| Formula | Theory | Shortest interfacial contact distance [angstrom] | Interfacial dipole [eV] |
|---|---|---|---|
| cubic ScAs(100)/tetragonal BaO$_{2}$(001) stack, lattice match 2 | r2SCAN+rVV10 | 1.80 | -0.184 |